Crystal  Symmetry  Case  Method  Result
Hf3TiN4  R-3m  (01-18) surface  the study of adsorption in BEEF-vdW (on RPBE's structures)  spread of the adsorption energy of O over BEEF-vdW's ensemble 0.41 eV
MnCo5Ga4(110) surface  P4/mmm, #123  -  the study of adsorption in BEEF-vdW (on RPBE's structures)  spread of the adsorption energy of O over BEEF-vdW's ensemble 0.23 eV
FeCo5Ga2(100) surface  P4/mmm, #123  slab: large  the study of adsorption in BEEF-vdW (on RPBE's structures)  spread of the adsorption energy of O over BEEF-vdW's ensemble 0.20 eV
YNi4Si(110) surface  Cmmm, #65  -  the study of adsorption in BEEF-vdW (on RPBE's structures)  spread of the adsorption energy of O over BEEF-vdW's ensemble 0.34 eV; spread of the adsorption energy of C over BEEF-vdW's ensemble 0.33 eV; spread of the adsorption energy of C less that of O over BEEF-vdW's ensemble 0.55 eV
Ti2Ge(0001) surface  P-62m, #189  slab: large  the study of adsorption in BEEF-vdW (on RPBE's structures)  spread of the adsorption energy of O over BEEF-vdW's ensemble 0.29 eV
MnGaGe(111) surface  P4/nmm, #129  -  the study of adsorption in BEEF-vdW (on RPBE's structures)  spread of the adsorption energy of O over BEEF-vdW's ensemble 0.22 eV; spread of the adsorption energy of N over BEEF-vdW's ensemble 0.22 eV; spread of the adsorption energy of N less that of O over BEEF-vdW's ensemble 0.20 eV
HfTa2N4(201) surface  C2/m, #12  slab: large  the study of adsorption in BEEF-vdW (on RPBE's structures)  spread of the adsorption energy of O over BEEF-vdW's ensemble 0.41 eV
Sc3TaN4(201) surface  Cmmm, #65  -  the study of adsorption in BEEF-vdW (on RPBE's structures)  spread of the adsorption energy of O over BEEF-vdW's ensemble 0.42 eV
Co2AlGe(110) surface  Fm-3m, #225  -  the study of adsorption in BEEF-vdW (on RPBE's structures)  spread of the adsorption energy of O over BEEF-vdW's ensemble 0.29 eV
CaCu5-type NdPt5(0001) surface  -  slab: large  the study of adsorption in BEEF-vdW (on RPBE's structures)  spread of the adsorption energy of O over BEEF-vdW's ensemble 0.20 eV
ZrCuSiAs(102) surface  P4/nmm, #129  slab: large  the study of adsorption in BEEF-vdW (on RPBE's structures)  spread of the adsorption energy of O over BEEF-vdW's ensemble 0.20 eV